First-principles data

With DFT-PBEsol, we obtain for Ba$_{2}$H$_{2}$O$_{2}$BrCl (P3m1) ((1,1) superlattice) a shear modulus (Hill average) of 9.69 GPa, a Young's modulus (Hill average) of 26.44 GPa, a highest zone-centre vibration of the computed cell of 3645 cm⁻¹, a Poisson's ratio (Hill average) of 0.364, a longitudinal speed of sound in a polycrystal of 3.367 km/s and a transverse speed of sound in a polycrystal of 1.555 km/s.
With DFT-PBEsol, we obtain for Cr$_{4}$NbHf (F-43m) a formation energy of -0.1 eV per atom.